[rev-vdW-DF2] a-SiO2 with 4.1 surface OH sites per nm², band of the bend of OH bonded to Si (the lower in wavenumber of 2 such; 2 modes per cell) at the reacting site before the step O-H* + O-HfBr3* → (O)2HfBr2* + HBr (earlier: HfBr4 binds at O-H and loses Br as HBr), cell area 1.5 nm² (remark: not checked against measurements; one small patch, and a learned potential made the glass): infrared intensity (per cell, field normal to the surface) = 15 km/mol
[DFT-PBEsol] H-covered Si(111), band of the bend of GeH bonded to three Si (4 modes per cell) at the reacting site before the step H* + H* → H2(g) (at two neighbouring top atoms (Ge-H and Ge-H)), 1.2 nm² cell (remark: not checked against measurements): infrared intensity (per cell, field normal to the surface) = 0.0 km/mol